Relaxed structures from a DFT study of an Al vacancy near the interface of Si3N4 on the polar faces of Al0.25Ga0.75N

They can include metastable forms and reference structures, such as a clean host or a free molecule. Learned potentials proposed many of the starting structures, and made any amorphous part.

A periodic cell (Al19Ga55H21N146Si50, charge +1, net moment 2 μB), relaxed in r2SCAN:
291
Lattice="11.4786 0 0 -0.4415 11.4701 0 -0.3003 -0.2072 23.7841" pbc="T T T"
H 7.252 10.318 0.017
N 10.196 1.207 0.469
N 0.043 6.637 0.537
N 9.173 4.414 0.679
N 6.989 1.987 0.773
N 3.832 2.723 0.832
N 0.749 3.529 0.836
N 6.09 5.033 0.766
N 2.126 8.905 0.831
N 10.562 9.687 0.81
N 4.303 11.09 0.775
N 1.635 0.425 0.938
N 3.102 5.814 0.937
N 8.302 7.376 0.917
N 5.246 8.048 0.903
N 7.464 10.428 0.998
Ga 8.738 2.506 1.241
Ga 10.139 7.864 1.325
Al 9.246 10.973 1.301
Ga 6.538 0.287 1.422
Ga 3.358 0.901 1.435
Al 0.403 1.686 1.351
Ga 5.69 3.195 1.397
Ga 10.95 4.879 1.399
Ga 7.836 5.579 1.447
Al 4.766 6.278 1.448
Ga 1.791 7.058 1.37
Al 0.839 10.194 1.402
Ga 2.578 4.105 1.451
Ga 6.987 8.639 1.542
Ga 3.903 9.336 1.486
N 8.786 2.524 3.248
N 9.223 10.945 3.217
N 0.356 1.764 3.265
N 10.963 4.856 3.309
N 10.103 7.848 3.284
N 0.861 10.083 3.314
N 6.528 0.216 3.367
N 3.491 0.963 3.379
N 5.664 3.329 3.353
N 2.577 4.068 3.395
N 7.825 5.554 3.369
N 4.823 6.335 3.369
N 1.736 7.117 3.364
N 6.948 8.62 3.45
N 3.899 9.326 3.409
Ga 1.682 0.453 3.904
Ga 10.092 1.248 3.928
Ga 6.995 2.021 3.932
Al 3.042 5.838 3.925
Ga 10.542 9.657 3.912
Ga 3.903 2.765 3.977
Ga 0.805 3.53 3.956
Ga 9.202 4.293 3.95
Al 6.087 5.064 3.973
Ga -0.032 6.619 3.988
Ga 8.334 7.35 3.973
Al 5.216 8.086 4.01
Al 2.14 8.862 3.983
Ga 7.455 10.442 3.964
Ga 4.345 11.148 4.023
N 1.691 0.47 5.885
N 10.09 1.233 5.877
N 6.982 1.965 5.906
N 3.893 2.766 5.916
N 0.78 3.561 5.907
N 9.254 4.306 5.903
N 6.106 5.051 5.861
N 3 5.854 5.853
N -0.028 6.573 5.943
N 8.338 7.368 5.912
N 5.192 8.136 5.893
N 2.171 8.858 5.883
N 10.529 9.661 5.861
N 7.421 10.463 5.92
N 4.369 11.129 5.971
Al 6.541 0.218 6.528
Ga 3.447 0.97 6.536
Ga 0.384 1.747 6.537
Ga 8.761 2.503 6.51
Ga 5.663 3.267 6.533
Ga 2.57 4.059 6.516
Al 10.985 4.813 6.518
Ga 7.876 5.565 6.492
Ga 4.776 6.328 6.516
Al 1.723 7.109 6.491
Ga 10.115 7.889 6.528
Ga 6.978 8.65 6.497
Al 3.893 9.373 6.517
Ga 0.831 10.156 6.509
Ga 9.213 10.926 6.531
N 6.541 0.213 8.44
N 3.634 1.07 8.444
N 0.265 1.864 8.449
N 10.989 4.824 8.42
N 7.83 5.564 8.433
N 1.737 7.098 8.391
N 6.946 8.629 8.447
N 3.928 9.33 8.419
N 0.79 9.973 8.437
N 8.737 2.512 8.458
N 5.634 3.307 8.501
N 2.616 4.025 8.492
N 4.831 6.326 8.485
N 10.101 7.926 8.476
N 9.209 10.924 8.491
Ga 9.202 4.318 9.018
Al 6.116 5.049 9.047
Ga -0.039 6.628 9.024
Ga 8.315 7.367 9.01
Al 5.229 8.097 9.031
Ga 10.072 1.236 9.109
Ga 6.967 2.002 9.085
Al 3.899 2.793 9.116
Ga 0.851 3.545 9.126
Ga 3.03 5.824 9.089
Ga 2.182 8.857 9.137
Ga 7.432 10.408 9.073
Ga 4.304 11.121 9.071
Ga 10.54 9.72 9.212
N 9.194 4.317 10.949
N 6.133 5.014 10.948
N 8.345 7.387 10.924
N 5.21 8.096 10.926
N 3.908 2.769 11.033
N -0.013 6.654 10.954
N 7.447 10.407 11.037
N 4.26 11.053 11.02
N 10.067 1.298 11.061
N 7.036 1.98 11.067
N 0.821 3.516 11.137
N 2.972 5.838 11.058
N 2.183 8.809 11.107
N 10.566 9.762 11.225
Ga 10.957 4.884 11.518
Ga 6.487 0.155 11.576
N 1.699 0.477 11.566
Al 0.325 1.751 11.64
Al 8.781 2.585 11.574
Ga 5.693 3.247 11.634
Ga 7.869 5.629 11.578
Ga 4.793 6.282 11.555
Ga 10.096 7.906 11.6
Ga 6.988 8.601 11.565
Al 3.931 9.27 11.632
Ga 3.535 0.977 11.723
Al 1.671 7.068 11.682
Ga 2.605 4.055 11.761
Ga 9.136 11.026 11.768
Ga 0.932 10.071 11.945
H 0.214 1.571 13.248
N 6.113 -0.074 13.398
H 4.022 1.221 13.355
N 8.933 2.947 13.384
N 10.776 5.202 13.451
N 8.061 5.775 13.501
N 4.986 6.117 13.466
N 9.993 7.816 13.497
N 6.976 8.281 13.454
N 1.408 7.103 13.566
N 4.05 8.683 13.578
N 5.602 3.167 13.73
N 2.989 4.242 13.701
N 9.032 -0.01 13.804
H -0.037 4.532 13.862
Si 9.132 4.566 13.936
N 1.555 9.771 13.862
H 6.579 3.387 13.955
Si 8.394 7.419 14.012
H 4.248 9.617 13.975
Si -0.223 6.833 14.123
Si 5.487 7.631 14.056
Si 4.626 4.654 14.238
H 0.443 2.674 14.299
Si 2.386 8.308 14.349
Si 5.548 1.286 14.353
H 9.332 10.97 14.357
Si 6.963 11.166 14.48
Si 8.818 1.716 14.556
N 0.535 3.412 15.013
N 7.227 1.369 15.096
Si 0.89 10.586 15.133
Si 2.131 3.944 15.174
N 1.52 0.8 15.357
N 10.666 10.645 15.547
N 9.181 4.326 15.607
N 4.639 0.466 15.747
N 3.321 2.778 15.729
N 8.464 7.861 15.718
N 10.083 1.84 15.76
N 5.688 7.653 15.766
N 6.585 10.174 15.793
N -0.387 6.797 15.874
Si 10.59 3.464 16.038
N 4.733 4.836 15.961
N 2.806 8.032 16.035
Si -0.117 0.808 16.133
Si 3.019 1.165 16.118
H 9.021 5.123 16.208
N 1.952 5.283 16.27
Si 7.036 8.589 16.307
Si 9.802 7.593 16.759
Si 4.377 7.938 16.767
N 1.285 10.033 16.772
Si 5.269 10.874 16.776
H 6.416 2.042 16.901
Si 4.567 3.355 16.852
Si 0.484 5.767 17.024
Si 3.456 5.411 17.07
Si -0.369 10.207 17.172
N 4.241 9.588 17.384
N 11.069 4.216 17.471
Si 2.507 9.169 17.471
N 5.698 2.348 17.566
H 6.814 6.05 17.693
N 2.591 1.366 17.767
N 10.297 8.922 17.804
N -0.142 0.332 17.864
N 9.4 6.44 17.95
N 6.853 0.125 18.029
N 3.495 3.997 18.039
N 4.074 6.706 17.967
N 7.082 8.768 18.017
H 1.948 0.665 18.116
H 8.729 2.147 18.53
N 0.602 6.756 18.452
Si 7.927 5.998 18.654
Si 7.371 10.363 18.739
Si 2.668 2.73 18.799
Si 10.057 3.892 18.915
Si 5.918 1.274 19.017
N 9.64 2.212 18.977
N 8.354 4.433 19.198
Si 10.564 6.519 19.24
N 2.111 8.849 19.198
Si 10.358 0.694 19.285
N 8.978 10.679 19.36
Si 10.107 9.302 19.509
Si 6.504 8.131 19.586
Si 4.281 6.288 19.696
N 4.98 -0.06 19.809
N 1.298 3.031 19.818
Si 1.605 7.271 19.805
N 10.931 4.981 19.936
N 3.821 2.303 19.965
N 5.422 4.904 20.009
N 2.567 5.859 20.123
N 7.497 6.863 20.108
N 4.895 7.931 20.138
N 6.402 2.482 20.223
N 9.897 7.777 20.183
N 6.641 9.762 20.178
N 2.141 0.329 20.347
Si 7.114 4.048 20.299
Si 1.718 10.072 20.436
Si 1.124 4.656 20.475
N -0.027 9.895 20.455
Si 3.773 0.743 20.65
Si 4.897 3.372 20.614
Si 4.782 9.745 20.666
Si 1.124 1.599 20.91
N 10.986 0.941 20.997
H -0.387 10.709 20.972
Si 8.693 7.377 21.334
N 0.708 7.371 21.416
H 0.171 8.238 21.379
N 3.136 9.892 21.53
Si 7.261 10.104 21.779
N 8.365 0.292 22.013
N 7.346 4.326 22.034
N 0.777 4.834 22.185
N 9.547 6.033 22.217
N 8.204 8.754 22.179
N 4.07 0.952 22.325
N 4.505 3.654 22.265
N 5.529 10.158 22.264
H 7.563 0.834 22.359
Si 9.803 1.264 22.38
N 1.666 2.302 22.391
N 10.107 3.043 22.375
H 5.47 6.144 22.387
Si -0.162 6.246 22.507
Si 8.957 4.409 22.692
Si 5.763 4.756 22.8
Si 4.049 10.84 22.814
Si 3.421 2.42 22.899
Si 0.367 3.355 22.898
H 1.901 8.676 23.593
H 10.21 9.455 23.57
H 7.94 7.327 23.691
H 4.979 7.898 23.666

A periodic cell (Al19Ga55H21N146Si50, charge -1), relaxed in r2SCAN:
291
Lattice="11.4786 0 0 -0.4415 11.4701 0 -0.3003 -0.2072 23.7841" pbc="T T T"
H 7.253 10.323 0.011
N 10.199 1.205 0.467
N 0.045 6.636 0.535
N 9.175 4.413 0.675
N 6.991 1.985 0.766
N 3.834 2.721 0.828
N 0.751 3.527 0.833
N 6.093 5.032 0.761
N 2.127 8.905 0.826
N 10.564 9.686 0.806
N 4.306 11.086 0.772
N 1.637 0.423 0.922
N 3.106 5.815 0.921
N 8.305 7.376 0.912
N 5.248 8.047 0.898
N 7.466 10.428 0.992
Ga 8.739 2.505 1.242
Al 0.408 1.683 1.35
Ga 10.142 7.863 1.327
Al 9.248 10.972 1.301
Ga 6.539 0.286 1.423
Ga 3.357 0.9 1.433
Ga 5.692 3.193 1.395
Ga 2.583 4.109 1.447
Ga 10.952 4.878 1.397
Ga 7.838 5.578 1.445
Al 4.766 6.276 1.444
Ga 1.795 7.056 1.368
Al 0.841 10.196 1.402
Ga 6.989 8.639 1.54
Ga 3.904 9.335 1.486
N 8.788 2.526 3.242
N 9.225 10.945 3.211
N 0.361 1.763 3.259
N 5.667 3.33 3.346
N 10.965 4.857 3.303
N 10.106 7.849 3.281
N 0.864 10.086 3.307
N 6.53 0.217 3.363
N 3.491 0.964 3.372
N 2.58 4.072 3.386
N 7.827 5.556 3.364
N 4.825 6.337 3.362
N 1.739 7.119 3.358
N 6.95 8.621 3.444
N 3.901 9.327 3.404
Ga 1.686 0.453 3.926
Ga 10.097 1.248 3.93
Ga 6.998 2.022 3.938
Al 3.044 5.84 3.93
Ga 10.547 9.66 3.92
Ga 3.903 2.766 3.98
Ga 0.81 3.53 3.957
Ga 9.206 4.294 3.954
Al 6.089 5.065 3.974
Ga -0.029 6.62 3.992
Ga 8.336 7.352 3.977
Al 5.217 8.088 4.012
Al 2.141 8.866 3.988
Ga 7.457 10.444 3.969
Ga 4.345 11.151 4.03
N 3.002 5.86 5.848
N 1.693 0.473 5.888
N 10.088 1.234 5.867
N 6.985 1.968 5.902
N 3.895 2.773 5.906
N 0.784 3.569 5.895
N 9.258 4.308 5.9
N 6.11 5.054 5.856
N -0.025 6.576 5.938
N 8.34 7.37 5.908
N 5.195 8.139 5.888
N 2.175 8.861 5.876
N 10.529 9.664 5.856
N 7.422 10.466 5.916
N 4.372 11.131 5.965
Al 6.541 0.221 6.537
Ga 8.766 2.502 6.52
Ga 5.663 3.268 6.542
Ga 2.572 4.062 6.523
Al 10.992 4.814 6.526
Ga 7.879 5.567 6.5
Ga 4.778 6.332 6.522
Al 1.727 7.117 6.5
Ga 10.12 7.894 6.539
Ga 6.979 8.653 6.506
Al 3.892 9.377 6.524
Ga 9.217 10.928 6.539
Ga 3.45 0.978 6.58
Ga 0.383 1.754 6.556
Ga 0.833 10.158 6.559
N 6.556 0.214 8.438
N 3.652 1.089 8.448
N 0.254 1.881 8.435
N 10.996 4.83 8.421
N 7.837 5.568 8.433
N 1.743 7.096 8.39
N 6.947 8.632 8.448
N 3.929 9.336 8.416
N 0.794 9.986 8.443
N 8.736 2.516 8.459
N 5.651 3.323 8.496
N 2.622 4.028 8.486
N 4.837 6.334 8.481
N 10.095 7.915 8.476
N 9.215 10.925 8.49
Ga 9.211 4.319 9.025
Ga -0.03 6.635 9.03
Ga 8.317 7.371 9.02
Al 5.225 8.109 9.037
Ga 10.098 1.243 9.116
Ga 6.966 2.004 9.092
Al 3.91 2.78 9.111
Ga 0.859 3.521 9.14
Al 6.121 5.058 9.055
Ga 3.033 5.826 9.097
Ga 2.159 8.89 9.136
Ga 7.441 10.413 9.082
Ga 4.286 11.146 9.063
Ga 10.582 9.732 9.207
N 6.136 5.022 10.946
N 8.347 7.391 10.931
N 5.213 8.106 10.928
N 3.913 2.78 11.027
N 9.198 4.319 10.952
N 2.974 5.849 11.047
N -0.01 6.657 10.957
N 7.444 10.412 11.039
N 4.261 11.061 11.015
N 10.073 1.302 11.062
N 7.037 1.984 11.068
N 0.826 3.512 11.14
N 2.184 8.819 11.109
N 10.565 9.765 11.224
Ga 10.971 4.877 11.521
Ga 6.478 0.162 11.583
N 1.69 0.492 11.608
Ga 3.472 0.977 11.632
Al 8.786 2.583 11.579
Ga 7.869 5.63 11.583
Ga 4.791 6.288 11.561
Ga 10.105 7.917 11.603
Ga 6.989 8.608 11.572
Al 3.928 9.281 11.631
Al 0.341 1.738 11.709
Ga 5.689 3.252 11.652
Al 1.677 7.08 11.683
Ga 2.603 4.066 11.787
Ga 9.14 11.033 11.759
Ga 0.947 10.128 11.93
H -0.002 1.719 13.288
N 6.097 -0.093 13.399
H 4.076 1.262 13.403
N 8.909 2.956 13.389
N 10.787 5.197 13.456
N 8.074 5.78 13.502
N 4.997 6.124 13.463
N 10 7.816 13.502
N 6.983 8.284 13.461
N 1.407 7.116 13.564
N 4.055 8.686 13.583
N 5.599 3.199 13.705
N 2.96 4.271 13.672
N 9.01 0.001 13.809
H -0.023 4.529 13.869
Si 9.138 4.567 13.936
N 1.567 9.771 13.877
H 6.567 3.417 13.96
Si 8.4 7.42 14.009
H 4.252 9.623 13.974
Si -0.212 6.832 14.118
Si 5.491 7.627 14.053
Si 4.58 4.654 14.207
Si 5.454 1.275 14.32
H 0.413 2.676 14.286
Si 2.387 8.311 14.347
H 9.311 10.98 14.353
Si 6.938 11.186 14.486
Si 8.789 1.724 14.56
N 0.547 3.392 15.027
N 7.193 1.378 15.091
Si 2.168 3.896 15.133
Si 0.895 10.587 15.133
N 1.51 0.798 15.368
N 10.666 10.636 15.549
N 9.195 4.33 15.608
N 3.36 2.725 15.71
N 8.469 7.86 15.72
N 4.622 0.415 15.769
N 10.063 1.838 15.771
N 5.691 7.648 15.768
N 6.585 10.174 15.798
N 4.714 4.824 15.945
N -0.379 6.79 15.876
Si 10.601 3.455 16.032
N 2.807 8.027 16.039
Si -0.124 0.808 16.119
Si 3.012 1.156 16.141
H 9.047 5.131 16.206
N 1.956 5.247 16.264
Si 7.037 8.589 16.299
Si 4.544 3.329 16.827
Si 9.811 7.589 16.753
Si 4.378 7.919 16.768
N 1.288 10.035 16.785
Si 5.256 10.856 16.772
H 6.388 2.013 16.875
Si 0.5 5.746 17.011
Si 3.457 5.384 17.059
Si -0.368 10.208 17.169
N 4.249 9.561 17.409
N 11.063 4.207 17.475
Si 2.511 9.16 17.466
N 5.695 2.337 17.561
H 6.811 6.047 17.695
N 2.581 1.348 17.79
N 10.305 8.917 17.806
N -0.158 0.328 17.862
N 9.4 6.439 17.948
N 6.858 0.113 18.032
N 4.071 6.686 17.965
N 7.09 8.76 18.016
N 3.506 3.99 18.052
H 1.999 0.624 18.183
H 8.752 2.138 18.482
N 0.608 6.74 18.451
Si 7.929 5.995 18.65
Si 7.373 10.355 18.736
Si 2.666 2.729 18.789
Si 10.057 3.885 18.911
Si 5.925 1.271 18.997
N 9.63 2.206 18.992
N 8.352 4.43 19.196
Si 10.568 6.511 19.23
N 2.11 8.84 19.204
Si 10.355 0.687 19.279
N 8.978 10.668 19.37
Si 10.111 9.295 19.506
Si 6.502 8.124 19.578
Si 4.277 6.275 19.683
N 4.979 -0.059 19.809
N 1.289 3.026 19.817
Si 1.607 7.262 19.802
N 10.924 4.976 19.938
N 3.794 2.308 19.99
N 5.426 4.903 20.021
N 2.566 5.853 20.134
N 7.499 6.86 20.107
N 4.895 7.922 20.136
N 6.393 2.478 20.218
N 9.904 7.769 20.18
N 6.638 9.754 20.176
Si 7.108 4.044 20.292
N 2.14 0.316 20.367
Si 1.719 10.061 20.441
Si 1.121 4.65 20.469
N -0.027 9.888 20.463
Si 3.773 0.745 20.649
Si 4.891 3.37 20.607
Si 4.783 9.74 20.659
Si 1.125 1.596 20.907
N 10.986 0.937 20.999
H -0.386 10.707 20.971
Si 8.695 7.373 21.326
N 0.709 7.368 21.421
H 0.17 8.233 21.379
N 3.14 9.879 21.535
Si 7.262 10.097 21.773
N 8.367 0.286 22.014
N 7.349 4.318 22.031
N 0.774 4.83 22.183
N 9.547 6.03 22.218
N 8.208 8.749 22.175
N 4.073 0.945 22.328
N 4.511 3.649 22.265
N 5.532 10.153 22.262
H 7.566 0.825 22.366
Si 9.807 1.26 22.375
N 1.668 2.3 22.39
N 10.108 3.039 22.374
H 5.477 6.142 22.387
Si -0.161 6.243 22.504
Si 8.958 4.406 22.687
Si 5.767 4.752 22.794
Si 4.051 10.833 22.811
Si 3.424 2.416 22.893
Si 0.369 3.351 22.896
H 1.903 8.675 23.589
H 10.212 9.452 23.566
H 7.945 7.328 23.686
H 4.98 7.897 23.661

A periodic cell (Al19Ga55H21N146Si50, charge -2, net moment 1 μB), relaxed in r2SCAN:
291
Lattice="11.4786 0 0 -0.4415 11.4701 0 -0.3003 -0.2072 23.7841" pbc="T T T"
H 7.253 10.324 0.008
N 10.202 1.204 0.466
N 0.047 6.635 0.534
N 9.177 4.413 0.674
N 6.994 1.984 0.762
N 3.836 2.72 0.826
N 0.753 3.526 0.833
N 6.096 5.031 0.761
N 2.13 8.904 0.823
N 10.567 9.684 0.803
N 4.309 11.085 0.771
N 1.64 0.421 0.915
N 3.109 5.814 0.911
N 8.308 7.375 0.91
N 5.25 8.046 0.894
N 7.468 10.427 0.989
Ga 8.741 2.504 1.243
Ga 10.145 7.863 1.329
Al 9.251 10.97 1.3
Ga 6.54 0.286 1.425
Ga 3.359 0.898 1.434
Al 0.412 1.68 1.351
Ga 5.694 3.191 1.395
Ga 2.588 4.11 1.447
Ga 10.955 4.878 1.398
Ga 7.84 5.578 1.446
Al 4.766 6.275 1.442
Ga 1.8 7.054 1.369
Al 0.845 10.195 1.402
Ga 6.991 8.638 1.537
Ga 3.906 9.335 1.487
N 8.791 2.525 3.24
N 9.229 10.943 3.207
N 0.365 1.76 3.258
N 5.669 3.329 3.343
N 10.967 4.856 3.303
N 10.109 7.848 3.278
N 0.867 10.084 3.303
N 6.532 0.216 3.361
N 3.495 0.962 3.367
N 2.583 4.071 3.383
N 7.83 5.555 3.362
N 4.828 6.336 3.358
N 1.741 7.117 3.353
N 6.953 8.619 3.439
N 3.904 9.326 3.401
Ga 1.695 0.448 3.936
Ga 10.098 1.245 3.927
Ga 6.999 2.021 3.94
Al 3.046 5.839 3.933
Ga 10.552 9.659 3.926
Ga 3.905 2.762 3.987
Ga 0.813 3.53 3.955
Ga 9.208 4.293 3.957
Al 6.091 5.064 3.974
Ga -0.026 6.62 3.997
Ga 8.34 7.352 3.98
Al 5.22 8.087 4.012
Al 2.143 8.864 3.993
Ga 7.46 10.442 3.97
Ga 4.346 11.152 4.039
N 3.005 5.859 5.845
N 1.702 0.468 5.887
N 10.091 1.233 5.864
N 6.989 1.967 5.898
N 3.898 2.772 5.906
N 0.785 3.565 5.893
N 9.261 4.307 5.9
N 6.114 5.055 5.851
N -0.022 6.572 5.939
N 8.343 7.368 5.906
N 5.2 8.136 5.883
N 2.179 8.856 5.872
N 10.531 9.661 5.853
N 7.427 10.462 5.911
N 4.376 11.13 5.966
Al 6.546 0.217 6.539
Ga 0.396 1.74 6.514
Ga 8.767 2.5 6.522
Ga 5.665 3.269 6.543
Ga 2.579 4.061 6.524
Al 10.995 4.813 6.53
Ga 7.88 5.567 6.504
Ga 4.781 6.332 6.525
Al 1.732 7.117 6.508
Ga 10.122 7.896 6.548
Ga 6.981 8.651 6.509
Al 3.893 9.375 6.524
Ga 9.222 10.922 6.543
Ga 3.454 0.979 6.629
Ga 0.836 10.151 6.594
N 6.577 0.209 8.43
N 0.213 1.918 8.411
N 11.002 4.814 8.423
N 7.841 5.564 8.434
N 1.748 7.088 8.391
N 6.948 8.627 8.448
N 3.929 9.332 8.407
N 3.624 1.09 8.485
N 8.747 2.512 8.459
N 5.669 3.337 8.488
N 2.632 4.027 8.48
N 4.841 6.334 8.479
N 10.084 7.904 8.478
N 0.801 10.037 8.457
N 9.222 10.916 8.489
Ga 9.211 4.317 9.032
Ga -0.027 6.637 9.027
Ga 8.319 7.366 9.024
Al 5.22 8.112 9.036
Ga 4.29 11.157 9.026
Ga 10.065 1.22 9.137
Ga 6.963 2 9.091
Al 3.93 2.773 9.082
Al 6.126 5.06 9.058
Ga 3.033 5.83 9.097
Ga 2.135 8.911 9.12
Ga 7.444 10.409 9.082
Ga 0.883 3.549 9.161
Ga 10.607 9.725 9.195
N 6.131 5.022 10.947
N 8.34 7.388 10.936
N 5.209 8.107 10.928
N 3.912 2.785 11.007
N 9.194 4.317 10.958
N 2.971 5.847 11.047
N -0.015 6.653 10.957
N 7.435 10.414 11.04
N 4.257 11.055 10.988
N 10.063 1.301 11.068
N 7.03 1.983 11.066
N 0.825 3.51 11.142
N 2.176 8.82 11.105
N 10.553 9.759 11.223
Ga 3.397 0.958 11.406
Ga 10.969 4.876 11.525
Ga 6.459 0.162 11.584
N 1.652 0.495 11.59
Al 8.775 2.581 11.587
Ga 7.86 5.629 11.588
Ga 4.786 6.29 11.563
Ga 10.101 7.917 11.601
Ga 6.983 8.611 11.573
Al 3.917 9.286 11.619
Al 0.33 1.737 11.75
Ga 5.679 3.248 11.662
Al 1.675 7.084 11.68
Ga 2.608 4.061 11.795
Ga 9.133 11.025 11.759
Ga 0.941 10.144 11.911
H -0.067 1.784 13.3
N 6.086 -0.108 13.4
N 8.891 2.961 13.395
H 4.087 1.306 13.487
N 10.785 5.194 13.459
N 8.072 5.782 13.507
N 4.99 6.136 13.464
N 9.999 7.814 13.503
N 6.982 8.288 13.464
N 1.405 7.116 13.563
N 4.052 8.692 13.582
N 5.609 3.232 13.695
N 2.959 4.268 13.672
N 9 0.004 13.813
H -0.024 4.529 13.873
Si 9.133 4.567 13.939
N 1.567 9.771 13.881
H 6.575 3.451 13.95
Si 8.399 7.421 14.007
H 4.246 9.634 13.961
Si -0.21 6.832 14.115
Si 5.485 7.634 14.05
Si 4.577 4.659 14.199
Si 5.404 1.261 14.307
H 0.402 2.684 14.282
Si 2.383 8.315 14.342
H 9.299 10.983 14.355
Si 6.923 11.193 14.488
Si 8.774 1.726 14.565
N 0.55 3.39 15.036
N 7.178 1.378 15.092
Si 2.178 3.884 15.128
Si 0.899 10.591 15.131
N 1.51 0.801 15.374
N 10.667 10.638 15.55
N 9.197 4.334 15.612
N 3.366 2.718 15.724
N 8.47 7.862 15.722
N 4.616 0.398 15.796
N 10.055 1.84 15.775
N 5.69 7.649 15.769
N 6.583 10.175 15.804
N 4.713 4.825 15.945
N -0.377 6.79 15.878
Si 10.602 3.455 16.031
N 2.807 8.03 16.041
Si -0.124 0.813 16.113
Si 3.012 1.153 16.152
H 9.055 5.138 16.207
N 1.958 5.241 16.268
Si 7.036 8.591 16.296
Si 4.546 3.327 16.825
Si 9.813 7.59 16.75
Si 4.376 7.916 16.768
N 1.29 10.04 16.792
Si 5.251 10.849 16.778
H 6.38 2.002 16.863
Si 0.504 5.743 17.008
Si 3.459 5.379 17.058
Si -0.366 10.212 17.168
N 4.254 9.55 17.426
N 11.061 4.207 17.478
Si 2.513 9.159 17.463
N 5.703 2.339 17.561
H 6.811 6.048 17.696
N 2.577 1.346 17.802
N 10.309 8.919 17.806
N -0.163 0.329 17.863
N 9.4 6.443 17.948
N 6.864 0.111 18.037
N 4.071 6.682 17.967
N 7.093 8.758 18.017
N 3.515 3.992 18.062
H 2.002 0.62 18.201
H 8.761 2.136 18.465
N 0.609 6.738 18.452
Si 7.93 5.997 18.649
Si 7.377 10.352 18.736
Si 2.667 2.731 18.789
Si 10.057 3.885 18.911
Si 5.934 1.272 18.992
N 9.626 2.206 18.999
N 8.352 4.432 19.196
Si 10.569 6.51 19.228
N 2.11 8.839 19.207
Si 10.355 0.687 19.278
N 8.979 10.666 19.376
Si 10.115 9.295 19.504
Si 6.502 8.123 19.576
Si 4.277 6.274 19.68
N 4.981 -0.055 19.81
N 1.286 3.027 19.818
Si 1.607 7.261 19.801
N 10.922 4.977 19.941
N 3.785 2.313 20.002
N 5.429 4.905 20.026
N 2.566 5.853 20.139
N 7.501 6.861 20.108
N 4.897 7.92 20.138
N 6.391 2.48 20.218
N 9.907 7.769 20.18
N 6.639 9.752 20.176
Si 7.107 4.046 20.29
N 2.142 0.314 20.374
Si 1.721 10.059 20.442
Si 1.12 4.65 20.468
N -0.026 9.887 20.466
Si 3.775 0.747 20.649
Si 4.89 3.371 20.607
Si 4.785 9.742 20.656
Si 1.127 1.598 20.906
N 10.987 0.937 21
H -0.384 10.707 20.973
Si 8.698 7.374 21.324
N 0.71 7.368 21.425
H 0.171 8.233 21.382
N 3.143 9.878 21.535
Si 7.264 10.096 21.771
N 8.369 0.286 22.015
N 7.352 4.317 22.031
N 0.773 4.829 22.183
N 9.547 6.031 22.218
N 8.21 8.749 22.174
N 4.076 0.945 22.328
N 4.514 3.65 22.266
N 5.535 10.153 22.261
H 7.569 0.822 22.376
Si 9.809 1.259 22.375
N 1.67 2.301 22.39
N 10.109 3.039 22.375
H 5.482 6.142 22.389
Si -0.16 6.243 22.505
Si 8.96 4.406 22.687
Si 5.77 4.751 22.794
Si 4.054 10.833 22.81
Si 3.426 2.416 22.893
Si 0.372 3.351 22.896
H 1.906 8.674 23.586
H 10.215 9.45 23.563
H 7.95 7.326 23.684
H 4.98 7.897 23.658
